* K3LiIrO4 [C2/c]: r²SCAN and HSE06 frequency ω of the strongest infrared-active mode 553 cm^-1, integrated IR intensity (strongest peak) 1808 km/mol, sum of IR intensities 3914 km/mol, highest LO frequency of the IR-active modes 708 cm^-1
* Cs₂S₂O₃·H₂O [C2/m, #12]: DFT (r2SCAN) frequency ω of the strongest infrared-active mode 3507 cm^-1, integrated IR intensity (strongest peak) 1948 km/mol, sum of IR intensities 5508 km/mol, highest LO frequency of the IR-active modes 3535 cm^-1
* BiCa₂Na₃O₆ [Fddd, #70]: DFT (r2SCAN) frequency ω of the strongest infrared-active mode 338 cm^-1, integrated IR intensity (strongest peak) 1398 km/mol, sum of IR intensities 5942 km/mol, highest LO frequency of the IR-active modes 561 cm^-1
* YVF6 [Fm-3m]: r²SCAN+U and HSE06 frequency ω of the strongest infrared-active mode 495 cm^-1, integrated IR intensity (strongest peak) 2760 km/mol, sum of IR intensities 3399 km/mol, highest LO frequency of the IR-active modes 655 cm^-1
* G-cerium disilicate: r²SCAN+U and HSE06 frequency ω of the strongest infrared-active mode 919 cm^-1, integrated IR intensity (strongest peak) 1151 km/mol, sum of IR intensities 8808 km/mol, highest LO frequency of the IR-active modes 1131 cm^-1
* Ca₃Mn(SO₄)₂(OH)₆·3H₂O [P6₃/mmc, #194]: r²SCAN+U and HSE06 frequency ω of the strongest infrared-active mode 3513 cm^-1, integrated IR intensity (strongest peak) 5390 km/mol, sum of IR intensities 27748 km/mol, highest LO frequency of the IR-active modes 3610 cm^-1
* tricalcium uranate [R3̄, #148]: DFT (r2SCAN) frequency ω of the strongest infrared-active mode 508 cm^-1, integrated IR intensity (strongest peak) 2573 km/mol, sum of IR intensities 7555 km/mol, highest LO frequency of the IR-active modes 679 cm^-1
* GaAlN2 [I-42d]: DFT (r2SCAN) frequency ω of the strongest infrared-active mode 634 cm^-1, integrated IR intensity (strongest peak) 1025 km/mol, sum of IR intensities 3809 km/mol, highest LO frequency of the IR-active modes 844 cm^-1
* α-bismuth monobromide [C2/m, #12]: r²SCAN+rVV10 and r²SCAN frequency ω of the strongest infrared-active mode 66 cm^-1, integrated IR intensity (strongest peak) 93.8 km/mol, sum of IR intensities 249 km/mol, highest LO frequency of the IR-active modes 157 cm^-1
* Ba2AuP [R3m]: r²SCAN+rVV10 and r²SCAN frequency ω of the strongest infrared-active mode 184 cm^-1, integrated IR intensity (strongest peak) 1014 km/mol, sum of IR intensities 1548 km/mol, highest LO frequency of the IR-active modes 247 cm^-1
* TaOI2 [C2/m]: r²SCAN+rVV10 and r²SCAN frequency ω of the strongest infrared-active mode 401 cm^-1, integrated IR intensity (strongest peak) 4835 km/mol, sum of IR intensities 5399 km/mol, highest LO frequency of the IR-active modes 734 cm^-1
* Cd2TeS [P-4m2]: r²SCAN+rVV10 and r²SCAN frequency ω of the strongest infrared-active mode 239 cm^-1, integrated IR intensity (strongest peak) 460 km/mol, sum of IR intensities 935 km/mol, highest LO frequency of the IR-active modes 272 cm^-1